* Sr2Pt4Si3 (space group C2), neutral silicon-on-platinum antisite (3-fold site), 36 atoms/cell: DFT-PBEsol N(E) within ~0.4 eV of EF 0.493 states/eV per atom
* Ti2WCu4Al (space group P21/m): r2SCAN+SOC (remark: doubtful: it includes the strain energy of another functional's geometry) enthalpy of formation -0.03 eV atom⁻¹
* AgCuCdSiS4 (space group I-4), antimony substitutional on sulfur, 1-in-16 replacement: DFT-r2SCAN a 5.589 Å, c-axis lattice parameter 10.77 Å, average of the 4 shortest interatomic distances from the doping site 2.623 Å, ΔV/V (per-atom volumes) 2.252 %
* Sr2ZnO3 (space group Immm), nitrogen substitutional on oxygen (next to 1 Zn), 1-in-15 replacement: BLYP+D3 (remark: doubtful: it includes the strain energy of another functional's geometry) energy of substitution 4.82 eV
* Hf2Ru (space group I4/mmm): LAK N(E) within ~0.4 eV of EF 0.899 states/eV per atom
* LaPt2ZnSi (space group P4/nmm), (100) surface plane, thickness t = 8.4 Å: r2SCAN+SOC work function 3.67 eV
* NbPtS4 (space group P-3m1), antimony substitutional on sulfur (next to 3 Nb), 1-in-16 replacement: optB88-vdW N(E) within ~0.4 eV of EF 0.338 states/eV per atom
* ordered Hf2Ge0.5Si0.5 (space group P4/mcc): DFT-r2SCAN a 6.579 Å, c-axis lattice parameter 5.228 Å
* Ni2Cu4Al9 (space group P-3m1), Zn substituting for Cu (next to 8 Al and 3 Ni), 1 in 12: DFT-HSE06 N(E) within ~0.4 eV of EF 0.187 states/eV per atom
* TlCrO2Cl2 (space group Pmm2), free-standing 2D crystal, number of layers: 1: vdW-DF2 (remark: doubtful) VBM depth below vacuum 6.80 eV
* Ca2SnO4 (calcium orthostannate) (space group Pbam), (100) surface plane, thickness t = 5.7 Å: DFT-PBEsol VBM depth below vacuum 5.31 eV
* SrMg2Bi2 (space group C2/m): DFT-HSE06 calculated band gap Eg 0.53 eV
* LaAu2Zn2 (space group I4/mmm): DFT-PBEsol N(E) within ~0.4 eV of EF 0.538 states/eV per atom
* Sc3Pt2Ag3 (space group P-62m), (10-10) surface, 12.5 Å film: DFT-r2SCAN average nearest-neighbor distance 2.721 Å, film thickness t from the outermost nuclear positions 10.82 Å, shortest interatomic distance 2.626 Å
* IrPd7 (space group Fm-3m), neutral iridium-on-palladium antisite (next to 12 Pd), 32-atom simulation cell, Ir-rich chemical potentials: DFT-PBEsol energy of formation 0.61 eV
* RhCu5, thin film exposing the (010) face, about 7 Å thick, with nickel in place of the outermost copper: DFT-PBEsol total magnetic moment per atom 0.38 μB/atom